* Ir (Fm-3m, #225), loosely packed step along the [11-2] direction on the (111) facet, unreconstructed, one layer high: RPBE on rescaled PBEsol geometries (remark: the same calculation in r2SCAN+rVV10 missed its lab check) step energy per unit length relative to that of the close-packed B step (triangular microfacet), as a ratio 1.30, E_step per unit length (extrapolated to L → ∞ from terrace widths L = 5.4–13.6 Å) 237.9 meV/Å
* Al3Sc, densely packed step exposing a triangular microfacet (step B) on the (111) facet, L12 structure, unreconstructed, one layer high: RPBE on rescaled PBEsol geometries (remark: the same calculation in r2SCAN+rVV10 missed its lab check) ratio of step energies (this one's per length to that of the A step (close-packed, with a square microfacet)) 1.28
* Mo (Im-3m, #229), surface step with line direction [001] on the (110) plane, unreconstructed, one layer high: RPBE on rescaled PBEsol geometries (remark: the same calculation in r2SCAN+rVV10 missed its lab check) edge energy per length divided by that of the step parallel to [1-11] 1.33, E_step per unit length (extrapolated to L → ∞ from terrace widths L = 4.4–13.3 Å) 191.1 meV/Å